Calculated properties

SrAu2Ag2 [I4/mmm], Pd substituting for Ag, 1 in 10
functional: DFT (r2SCAN)
DOS within ~0.4 eV of E_F: 0.307 states/eV per atom